DFT results

crystal & case & method & Y 5s share of the extra electron's orbital in the relaxed anion [%] & Y 4d share of the extra electron's orbital in the relaxed anion [%] & share of the extra electron's orbital in the relaxed anion that lies outside the free atoms' occupied shells [%] & root-mean-square radius of the extra electron's orbital in the relaxed anion [Å] \\
\hline
gaseous Y(NHMe)3 & name: tris(methylamido)yttrium & ωB97M-V//ωB97X-D3(BJ) & 41 & 16 & 38 & 3.0 \\